With transition-state theory on HSE06-D3(BJ)//r2SCAN+rVV10, we obtain for MoO2Cl2 adsorbed on a full inhibitor layer of CF3COOH (bound by CF3COOH + OH* → C2O2F3* + H2O; 3.4 per nm²), less one molecule per cell, on amorphous SiO2 with 4.1 OH per nm² (1.45 nm² cell) (remark: not checked against measurements; one patch of a glass that a learned potential made; the slab has a lower form; with estimated vibrations) an Arrhenius activation energy E_a,des for desorption of the intact molecule, T = 400 °C of 0.62 eV, a log10 of the rate constant for non-dissociative desorption in s⁻¹ at 250 °C of 10.4, a log10 of the rate constant for non-dissociative desorption in s⁻¹ at 400 °C of 11.8 and a log10 of the rate constant for non-dissociative desorption in s⁻¹ at 550 °C of 12.6.

With transition-state theory on optB88-vdW//r2SCAN+rVV10, we obtain for aniline adsorbed on monoclinic HfO2(-111) hydroxylated to 2.3 OH/nm² at terminal sites and 2.3 OH/nm² at bridging sites (surface cell area 1.31 nm²) (remark: not checked against measurements) an Arrhenius activation energy E_a,des for desorption of the intact molecule, T = 250 °C of 1.53 eV, a log10 of the rate constant for non-dissociative desorption in s⁻¹ at 150 °C of -0.2, a log10 of the rate constant for non-dissociative desorption in s⁻¹ at 250 °C of 3.3, a log10 of the rate constant for non-dissociative desorption in s⁻¹ at 350 °C of 5.7 and a log10 of the rate constant for non-dissociative desorption in s⁻¹ at 450 °C of 7.4.

Calculations on RuO4 adsorbed on a full inhibitor layer of trimethylamine (bound by NMe3 → C3H8N* + ½ H2; 3.2 per nm²) on bare Ru(0001) surface (surface cell area 1.57 nm²) with transition-state theory on rev-vdW-DF2//r2SCAN+rVV10 (remark: not checked against measurements; with estimated vibrations) yield an Arrhenius activation energy E_a,des for desorption of the intact molecule, T = 250 °C of 3.67 eV, a log10 of the rate constant for non-dissociative desorption in s⁻¹ at 150 °C of -26.0, a log10 of the rate constant for non-dissociative desorption in s⁻¹ at 250 °C of -17.6 and a log10 of the rate constant for non-dissociative desorption in s⁻¹ at 350 °C of -12.0.

With transition-state theory on HSE06-D3(BJ)//r2SCAN+rVV10, we obtain for butyl(dimethylamino)dimethylsilane adsorbed on NH2/NH-terminated amorphous Si3N4 (4.3 NH2/nm², 4.3 NH/nm²) (surface cell area 2.33 nm²) (remark: not checked against measurements; one patch of a glass that a learned potential made; the slab has a lower form) an Arrhenius activation energy E_a,des for desorption of the intact molecule, T = 250 °C of 0.81 eV, a log10 of the rate constant for non-dissociative desorption in s⁻¹ at 150 °C of 9.5, a log10 of the rate constant for non-dissociative desorption in s⁻¹ at 250 °C of 11.4 and a log10 of the rate constant for non-dissociative desorption in s⁻¹ at 350 °C of 12.6.

Calculations on tricarbonyl(cycloheptatriene)molybdenum adsorbed on a full inhibitor layer of bis(dimethylamino)dimethylsilane (bound by SiMe2(NMe2)2 + H* → SiC4H12N* + C2H7N; 1.8 per nm²) on OH-terminated amorphous Al2O3 (7.2 OH nm⁻²) (surface cell area 1.11 nm²) with transition-state theory on optB88-vdW//r2SCAN+rVV10 (remark: not checked against measurements; one patch of a glass that a learned potential made; the slab has a lower form; with estimated vibrations) yield an Arrhenius activation energy E_a,des for desorption of the intact molecule, T = 250 °C of 0.75 eV, a log10 of the rate constant for non-dissociative desorption in s⁻¹ at 150 °C of 9.0, a log10 of the rate constant for non-dissociative desorption in s⁻¹ at 250 °C of 10.8 and a log10 of the rate constant for non-dissociative desorption in s⁻¹ at 350 °C of 11.9.

Calculations on MoO2Cl2 adsorbed on a full inhibitor layer of diethyl sulfide (bound by Et2S → C2H5S* + C2H5*; 2.2 per nm²) on clean TiN(100) (surface cell area 1.78 nm²) with transition-state theory on r2SCAN+rVV10 (remark: not checked against measurements; with estimated vibrations) yield an Arrhenius activation energy E_a,des for desorption of the intact molecule, T = 400 °C of 2.96 eV, a log10 of the prefactor of molecular desorption in s⁻¹ at 400 °C of 19.1, a log10 of the rate constant for non-dissociative desorption in s⁻¹ at 250 °C of -9.4, a log10 of the rate constant for non-dissociative desorption in s⁻¹ at 400 °C of -3.0 and a log10 of the rate constant for non-dissociative desorption in s⁻¹ at 550 °C of 1.0.

Calculations on MoCl5 adsorbed on a full inhibitor layer of 1-hexyne (bound by BuCCH → C6H9* + ½ H2; 5.4 per nm²) on bare W(110) surface (surface cell area 1.48 nm²) with transition-state theory on r2SCAN+rVV10 (remark: not checked against measurements; the adsorbed precursor is ionized, so this holds only at about one per cell; with estimated vibrations) yield an Arrhenius activation energy E_a,des for desorption of the intact molecule, T = 400 °C of 1.07 eV, a log10 of the prefactor of molecular desorption in s⁻¹ at 400 °C of 16.8, a log10 of the rate constant for non-dissociative desorption in s⁻¹ at 250 °C of 6.5, a log10 of the rate constant for non-dissociative desorption in s⁻¹ at 400 °C of 8.8 and a log10 of the rate constant for non-dissociative desorption in s⁻¹ at 550 °C of 10.3.

Calculations on MoCl5 adsorbed on a full inhibitor layer of benzaldehyde (bound by benzaldehyde → C7H5O* + ½ H2; 2.0 per nm²) on bare Mo(110) surface (surface cell area 1.54 nm²) with transition-state theory on optB88-vdW//r2SCAN+rVV10 (remark: not checked against measurements; with estimated vibrations) yield an Arrhenius activation energy E_a,des for desorption of the intact molecule, T = 400 °C of 2.29 eV, a log10 of the rate constant for non-dissociative desorption in s⁻¹ at 250 °C of -4.1, a log10 of the rate constant for non-dissociative desorption in s⁻¹ at 400 °C of 0.9 and a log10 of the rate constant for non-dissociative desorption in s⁻¹ at 550 °C of 4.0.